Calculated properties

We ran r2SCAN on (111) cleavage through a layer of substitutional Te on Cu sites in Cu (space group Fm-3m, cubic) (1 Te per 4 primitive in-plane unit cells (planar density 4.52 × 10¹⁴ cm⁻²), electrically neutral cell, fracture plane between layers initially 2.06 Å apart) (remark: not checked against measurements) and found that its W_sep(with Te) − W_sep(pure) per Te atom for rigid cleavage is -1.92 eV, its theoretical cohesive strength for rigid-block separation is 12.8 GPa and its relative change in peak traction with respect to the pure crystal is -42.3 %.